Compound  Space group  System  Method  Remark  Vacuum work function [eV]
Li2AgIn  F-43m  (110) surface, 4.6 Å film  r2SCAN  -  3.45
PdNb2S6  -  sheet  r2SCAN  -  5.71
lanthanum yttrium telluride LaYTe$_6$  Amm2, #38  2D sheet, 2 ML  LDA  -  5.11
Sn4As3  R-3m  (10-11) surface, 10.6 Å film  r2SCAN  -  4.56
Ag-Cu-In compound Ag$_2$CuIn  P3m1, #156  (11-20) facet, 8.9-Å-thick slab  PBE  -  4.16
VSnS2Se2  -  sheet  PBE  -  5.65
Pt-Cu-Sn compound PtCuSn$_2$  -  (10-10) surface slab, thickness: approx. 11 Å  PBE  -  4.33
Pb3SiC2  -  neutral Pb-on-Si antisite in a sheet, 24-atom cell  PBE  doubtful  4.12